[r2SCAN+rVV10] clean (100) surface of TiN, C atom (bonded to H, O and 2 C) of intact adsorbed AlMe2(OiPr), surface coverage 0.86 nm⁻²: C–H bond length = 1.10 Å, C–O bond length = 1.42 Å, interatomic distance between bonded C atoms = 1.52 Å, z coordinate relative to the highest non-hydrogen atom of the slab without adsorbate = 3.2 Å
[r2SCAN+rVV10] (101) surface of α-cristobalite SiO2 with Si-CH3 groups at a coverage of 4.9 nm⁻², surface C atom (bonded to 3 H, and to C of the adsorbate; 1.0 Å above the adsorbate-free surface's top heavy atom) beside reacted hexafluorobutadiene (turned into C5H3F6 (with CH3 from the slab, on Si)), surface coverage 0.61 nm⁻² (remark: other products may be lower): C–H bond length = 1.09 Å, length of the C–C bond to the adsorbate = 1.50 Å
[r2SCAN+rVV10] clean (0001) surface of ruthenium, C atom (bonded to H and 2 C; one of 2 alike) of intact adsorbed Mo(C6H6)2, surface coverage 0.99 nm⁻² (remark: partly dissociated, with a bond stretched by over 18%; at best metastable, as a reacted form is lower): C–H bond length = 1.09 Å, shortest C-C bond distance = 1.40 Å, longest C–C bond = 1.45 Å, z coordinate relative to the highest non-hydrogen atom of the slab without adsorbate = 2.8 Å
[r2SCAN+rVV10] bare a-InGaZnO4, C atom (bonded to 3 H and C) of intact adsorbed EtOH, surface coverage 0.86 nm⁻² (remark: one small patch, and a learned potential made the glass): C–H bond length = 1.09 Å, interatomic distance between bonded C atoms = 1.51 Å, z coordinate relative to the highest non-hydrogen atom of the slab without adsorbate = 1.3 Å